Computed values

F-43m SiGe(110) on Fd-3m Si(110), fit 2 by r2SCAN+rVV10 with dielectric-dependent hybrid r2SCAN band edges (remark: this method missed its lab check) → band offset VBM(film) − VBM(substrate) 0.38 eV, band offset CBM(film) − CBM(substrate) 0.28 eV [measured: the interface of Si with Si0.5Ge0.5: valence band offset = 360 meV, or 0.36 eV (Si0.5Ge0.5's edge is the higher, film, strained, on unstrained Si (y = 0), error 60 meV, in situ x-ray photoemission), conduction band offset = 165 meV (Si0.5Ge0.5's edge is the higher, film, strained superlattice, on Si0.75Ge0.25 buffer, thermally activated vertical transport)]
In(101)/HfS2 monolayer junction by r2SCAN+rVV10 → ideal work of separation (unrelaxed) 0.498 J/m^2, vertical distance between the monolayer and the surface 2.997 angstrom, WF of the contact 3.914 eV, sheet-induced vacuum level shift 1.143 eV
I-42d MgGeAs2(110) on I-42d ZnGeAs2(110) by hybrid DFT (HSE06) (remark: not checked against measurements) → band offset VBM(film) − VBM(substrate) -0.35 eV, band offset CBM(film) − CBM(substrate) 0.13 eV
4H SiC(11-20)/YScO3(110) heterostructure by r2SCAN+rVV10 with HSE06 band edges → band offset VBM(film) − VBM(substrate) 2.81 eV, band offset CBM(film) − CBM(substrate) -0.35 eV
MgIn on β-Ga2O3(100) by DFT (r2SCAN) → interfacial energy -2.92 J/m^2
interface between Hf(0001) and TiSi(210) by r2SCAN+rVV10 (remark: this method failed its lab check) → work of separation 3.44 J/m^2, interfacial work of adhesion (bounded above by 2γ of the metal) 3.44 J/m^2, contact angle 54 degrees
LaSi on SiGe(001) by r2SCAN with HSE06 band edges → electron Schottky barrier 0.44 eV, hole Schottky barrier 0.60 eV
TaB2(0001) on a HfO2(010) [Pbca] substrate by r2SCAN+rVV10 (remark: this method failed a lab check: work of separation) → work of separation 2.80 J/m^2
Ta2O5(110)/Ba4Sb2O(001) heterostructure by r2SCAN+rVV10 with HSE06 band edges → band offset VBM(film) − VBM(substrate) -4.13 eV, band offset CBM(film) − CBM(substrate) -0.40 eV
YCuS2(100) on a CrN(100) substrate by r2SCAN+rVV10 → work of separation 0.79 J/m^2, shortest interatomic distance across the interface 2.36 angstrom, interfacial dipole 1.01 eV
I4/mmm In(110) on P-6m2 InSe(0001) by r2SCAN+rVV10 with HSE06 band edges (remark: this method failed a lab check: a barrier's change between two metals on one substrate) → electron Schottky barrier -0.16 eV, hole Schottky barrier 1.26 eV
junction between GaAs and Zn0.6875Mg0.3125S0.3125Se0.6875 on a (110) GaAs substrate by HSE06+SOC (remark: this method failed a lab check: barrier for electrons) → band offset CBM(second layer) − CBM(first layer) 0.126 eV